Computed values

At the HSE06 level, the (111) surface of Ni6In2N (Fm-3m) (4.3 Å film) shows a density of states within about 0.2 eV of the Fermi level of 0.519 states/eV per atom.